According to r2SCAN, Cs2TlSc3F12 in R-3m, No. 166 has a principal component of the electric field gradient at the scandium site of -5.16 ×10²¹ V/m², an asymmetry parameter of the electric field gradient at Sc of 0.14, an absolute value of eQV_zz/h at the scandium nucleus of 27.5 MHz and a highest pure quadrupole resonance frequency of scandium of 5.87 MHz.